Computed values

We ran hybrid DFT (HSE06) on AgCuF6 (space group R-3) and found that its total magnetic moment per atom is 0.00 μ_B/atom. We ran hybrid DFT (HSE06) on AlO3Ti (space group R-3) (cell parameters taken from TiRuO3) and found that its total magnetic moment per atom is 0.20 μ_B/atom.